DFT results

Within WC, Cd2AgSc (Fm-3m) (-0.8% biaxial strain parallel to (111)) is found to have a density of states within about 0.2 eV of the Fermi energy of 0.446 states/eV per atom and an average Fermi velocity of 5.672 10⁵ m/s.
Within LDA, ZnYSbS (R-3m) (remark: doubtful: it includes the strain energy of another functional's geometry) is found to have an E_form of -1.1 eV/atom.